Calculated properties

DFT-r2SCAN predicts that monoclinic Al2CoCu2Ir (space group C2/m) (remark: doubtful: it includes the strain energy of another functional's geometry) has a formation energy per atom of -0.24 eV per atom. HSE06+D3 gives hexagonal CHF3 (space group P63) (at p = 3 GPa) (remark: doubtful) a directionally averaged hole effective mass (harmonic mean) of 7.468 m0. MS1 predicts that NbNO5 (space group P4/nmm) has a mean atomic volume of 11.0 Å3/atom. HSE03 predicts that rhombohedral ordered HfGa0.5Al1.5 (space group R-3m) has a G_H of 97.66 GPa, a Young's modulus (Voigt–Reuss–Hill average) of 231.8 GPa, an elastic tensor component C11 of 251.7 GPa, an elastic tensor component C12 of 57.48 GPa, an elastic tensor component C13 of 61.11 GPa and an elastic tensor component C33 of 247.2 GPa. DFT-r2SCAN predicts that tetragonal AlAsPSc (space group I41md) has a formation energy per atom of -0.89 eV per atom. DFT-r2SCAN gives rhombohedral MnNi6 (space group R-3m) a theoretical density of 8.749 g/cm³, a mean nearest-neighbour (NN) spacing of 2.470 angstrom, an a of 2.520 angstrom, a length of lattice vector c of 42.14 angstrom and a ⟨d_NN⟩ (Mn site, 12-fold coordination) of 2.515 angstrom. GFN1-xTB (tight binding) predicts that orthorhombic Nb2Se8TaW (space group Pmm2) has a near-Fermi-level density of states (DOS, window half-width ≈ 0.4 eV) of 0.692 states/eV per atom. MACE-MPA-0 (machine-learned potential) predicts that tetragonal GeTe3 (space group P4/mmm) has a G_H of 18.74 GPa, a Young's modulus (Voigt–Reuss–Hill average) of 49.30 GPa, an elastic tensor component C11 of 70.97 GPa, an elastic tensor component C12 of 55.83 GPa, an elastic tensor component C13 of 8.17 GPa and an elastic tensor component C33 of 114.4 GPa.